* tetragonal Ti2IrPdCu2Al2 [P-4m2]: PBEsol electronic DOS in a window of about ±0.4 eV centered on the Fermi energy 0.549 states/eV per atom
* rhombohedral Ba2PdCuAl6 [R-3m], neutral aluminum antisite on the copper site (AlCu), 40-atom supercell: r2SCAN electronic DOS in a window of about ±0.4 eV centered on the Fermi energy 0.283 states/eV per atom
* D022 NbAl3, Bi substituting for Al (site 1 of 2), 1 in 27: LDA electronic DOS in a window of about ±0.4 eV centered on the Fermi energy 0.261 states/eV per atom
* tetragonal CsO2, neutral nitrogen in an interstitial position (N_i), 24-atom supercell: PBEsol electronic DOS in a window of about ±0.4 eV centered on the Fermi energy 1.181 states/eV per atom